crystal	space group	system	functional	remark	result
Cs2LiNF6	Fm-3m	at 9 GPa	PET-OMat-S (machine-learned potential)	-	lowest optical phonon at the zone centre (negative if imaginary) -303.1 cm⁻¹
BeCd₆S₇	R3, rhombohedral	-	PET-OMAD-S+D3(BJ) (machine-learned potential)	without LO-TO splitting	highest zone-center phonon 514 cm⁻¹